With r²SCAN+SOC, we obtain for a neutral Zn vacancy defect in CuPt2Zn (R-3m, No. 166) (relative to the pure elements, supercell of 36 atoms) (remark: doubtful: it includes the strain energy of another functional's geometry) a formation energy of 0.93 eV.

Calculations on O incorporated on the N sublattice in La3NZn (R-3c, No. 167) (site fraction 1/6) with HSE06 yield a density of states within about 0.4 eV of the Fermi level of 0.461 states/eV per atom.

With BLYP, we obtain for BaLi2Mg2Si2 (R-3m, No. 166) a calculated band gap of 0.00 eV.

With HSE06, we obtain for neutral interstitial H in AlPt5Sn (P4/mmm, No. 123) (supercell of 28 atoms) a density of states within about 0.4 eV of the Fermi level of 0.277 states/eV per atom.